formula, system, functional, remark, result
β-Si3N4(0001) with 6.0 F and 6.0 NH per nm², "recoil ejection of SiF from the surface, kick 25° from the outward normal at a random open azimuth to the group SiF as a whole, which has 3 Si-N bonds to the surface and whose Si lies 1.28 Å below the highest atom, 1.50 nm² cell at 0 K", r2SCAN molecular dynamics, not checked against measurements, outward kinetic energy left to the SiF once it has escaped (estimated after a recoil of 21.89 eV) 0.13 eV; outward kinetic energy left to the SiF once it has escaped (estimated after a recoil of 22.65 eV) 0.90 eV; outward kinetic energy left to the SiF once it has escaped (estimated after a recoil of 25.94 eV) 4.81 eV
surface formed when 1.7 F atoms per nm² are added to clean Si(100) with p(2×2) dimer buckling, "recoil ejection of SiF from the surface, whole SiF group kicked along the outward surface normal, 3 Si–Si bonds to the surface, group's Si atom 1.51 Å below the topmost atom, 1.18 nm² cell, 0 K", r2SCAN molecular dynamics, not checked against measurements, outward kinetic energy left to the SiF once it has escaped (estimated after a recoil of 8.285 eV) 0.80 eV; outward kinetic energy left to the SiF once it has escaped (estimated after a recoil of 8.741 eV) 1.34 eV